{"compound": "Nb3AlC2N2", "space_group": "P3m1", "system": "neutral C vacancy (site 1 of 2), 32-atom cell, from the pure elements", "method": "rMS-RPBEl", "remark": "doubtful: it includes the strain energy of another functional's geometry", "energy of formation [eV]": 0.5}